* AgKS (P4/nmm, tetragonal): r²SCAN+rVV10 share of S p in the valence edge 74 %, share of Ag d in the valence edge 23 %